Calculated properties

crystal; case; method; remark; result
2H-MoS2:Br (P63/mmc, [Br] = 5.8×10²⁰ cm⁻³, 1.56% of S sites); bulk layered crystal, periodic array of neutral dopants, at the undoped r2SCAN+rVV10 lattice, site symmetry m; r2SCAN+rVV10; "not checked against measurements; another form is close in energy, and other methods may prefer it"; "average Br nearest-neighbor distance 2.664 angstrom; d_min(Br–NN) 2.607 angstrom; largest distance from Br to a nearest neighbor 2.779 angstrom; displacement of the Br atom from its ideal lattice site 0.33 angstrom; net magnetisation per impurity atom 0.99 μ_B; ⟨d_NN⟩ of the replaced atom in the pure host 2.405 angstrom"
R3m InGaZnO4 with 2.78% of the O atoms replaced by Br (1.4×10²¹ cm⁻³); crystal with Ga and Zn in separate layers, periodic array of neutral dopants, site beside 1 Ga and 3 Zn, at the undoped r2SCAN lattice, site symmetry m; r²SCAN; "not checked against measurements; the cell's shape limits the site symmetry"; "average Br nearest-neighbor distance 2.450 angstrom; d_min(Br–NN) 2.421 angstrom; largest distance from Br to a nearest neighbor 2.536 angstrom; displacement of the Br atom from its ideal lattice site 0.33 angstrom; ⟨d_NN⟩ of the replaced atom in the pure host 1.988 angstrom"